Q: What does DFT (r2SCAN) give for LiNb7O12 (P2_1/c)?
A: The net magnetic moment is 0.00 μB per atom.

Task: estimate the DFT (r2SCAN) result for KSr2TcO5 (Immm).
Answer: net magnetic moment 0.00 μB per atom

Q: What does DFT (r2SCAN) give for Gd(CN2)Cl (P21/m)?
A: The net magnetic moment is 0.00 μB per atom.

Task: estimate the DFT (r2SCAN) result for Ti10Nb4Ga (C2/m).
Answer: net magnetic moment 0.00 μB per atom

Q: What does DFT (r2SCAN) give for Nb2MoMn (Fm-3m)?
A: The net magnetic moment is 0.16 μB per atom.

Task: estimate the r²SCAN+U result for LuUF6 (Fm-3m).
Answer: net magnetic moment 0.38 μB per atom

Task: estimate the r²SCAN+U result for Li5Co2MnO8 (P1).
Answer: net magnetic moment 0.00 μB per atom

Task: estimate the DFT (r2SCAN) result for Zr2Ni2IrPtAl2 (P-4m2).
Answer: net magnetic moment 0.00 μB per atom

Q: What does DFT (r2SCAN) give for LaAcCuO4 (I4mm)?
A: The net magnetic moment is 0.00 μB per atom.

Task: estimate the r²SCAN+U result for Sr2MgNpO6 (P2_1/c).
Answer: net magnetic moment 0.00 μB per atom

Q: What does r²SCAN+U+rVV10 give for RbNiScCl6 (P312)?
A: The net magnetic moment is 0.22 μB per atom.

Q: What does DFT (r2SCAN) give for AgCu(SeO4)2 (P-1)?
A: The net magnetic moment is 0.00 μB per atom.

Q: What does DFT (r2SCAN) give for Ti6MnSn2 (P-62m)?
A: The net magnetic moment is 0.00 μB per atom.

Q: What does DFT (r2SCAN) give for PdCr3S6 (R-3)?
A: The net magnetic moment is 0.20 μB per atom.

Q: What does DFT (r2SCAN) give for NiPdPt2 (P4/mmm)?
A: The net magnetic moment is 0.43 μB per atom.

Q: What does DFT (r2SCAN) give for La3CrIn3Ge2 (P-62m)?
A: The net magnetic moment is 0.00 μB per atom.

Q: What does DFT (r2SCAN) give for CsAg2CeF8 (I422)?
A: The net magnetic moment is 0.08 μB per atom.

Task: estimate the r²SCAN+U result for MnTiSnO6 (P4_2nm).
Answer: net magnetic moment 0.00 μB per atom

Q: What does DFT (r2SCAN) give for TiTaPt6 (P4/mmm)?
A: The net magnetic moment is 0.00 μB per atom.

Task: estimate the DFT (r2SCAN) result for Sr14Al8Bi3 (R-3).
Answer: net magnetic moment 0.02 μB per atom

Q: What does DFT (r2SCAN) give for Y3AgIn (Cmcm)?
A: The net magnetic moment is 0.00 μB per atom.

Q: What does DFT (r2SCAN) give for Ba2PuO3N (Immm)?
A: The net magnetic moment is 0.00 μB per atom.

Q: What does DFT (r2SCAN) give for Ni12Cu3Zn (P4/mmm)?
A: The net magnetic moment is 0.41 μB per atom.

Task: estimate the r²SCAN+U result for NaZnVF6 (P-31c).
Answer: net magnetic moment 0.22 μB per atom